Simulation summary

Task: estimate the a mean-field microkinetic model on r2SCAN+rVV10//rev-vdW-DF2 (worse than guessing on published processes) result for thermal atomic layer deposition of NbSi$_2$ from Nb(CH$_3$)$_3$Cl$_2$ followed by SiH$_3$N(CH$_3$)$_2$ on the Si-terminated NbSi$_2$(10-12) surface (doses: 10 Pa for 2 s then 100 Pa for 10 s, with 5 s purges) (remark: this model missed its lab check; the model has no sink for the precursor's carbon, so any that stays limits growth; some by-products' volatility is assumed; saturation is unsure, as dense layers rebuild the surface; no growth of NbSi2, with solid Si3N4 favoured; that may be false, as this functional puts deposition too far uphill; not yet steady).
Answer: net growth per cycle of niobium at a deposition temperature of 200 °C 0.019 atoms/nm² and net growth per cycle of silicon at a deposition temperature of 200 °C 0.039 atoms/nm²